DFT results

compound	space group	system	method	remark	highest phonon wavenumber at q = 0 (without LO–TO splitting) [cm-1]
ScPd4AuZn2	R-3m	-	SevenNet-l3i5 (machine-learned potential)	without LO-TO splitting	214
HgCdSeTe	Pmm2	on the lattice of HgZnSeTe	PET-OMat-S (machine-learned potential)	without LO-TO splitting	195
NiPtGeSi	Pmn21	-	SevenNet-0 (machine-learned potential)	without LO-TO splitting	373
HgMnSSe	P3m1	-	MACE-MPA-0 (machine-learned potential)	not the ground state; without LO-TO splitting	259